Calculated properties

1. Al₄Ge₃O₁₂ (C2/m, #12): HSE06 computed band-gap energy 4.89 eV
2. Be₂SeS (P4̄m2, #115): HSE06 computed band-gap energy 3.38 eV
3. BaWNF₅ (P2₁, #4): HSEsol computed band-gap energy 4.29 eV
4. LiCoCu2 (P-6m2): r2SCAN computed band-gap energy 0.00 eV